Computed values

Calculations on the band of the umbrella of CH3 bonded to N (mixed with the antisymmetric deformation of CH3 bonded to N; 6 modes per cell) at the reacting site after the step O-H* + Hf(NMe2)4 → O-Hf(NMe2)3* + HNMe2 on β-Si3N4(0001) with OH and NH coverages of 6.0 and 6.0 nm⁻² (A_cell = 1.5 nm²) with DFT (PBEsol) (remark: such values missed their lab check in r2SCAN+rVV10; the product may have lower forms) yield an intensity-weighted mean harmonic frequency of 1388 cm-1.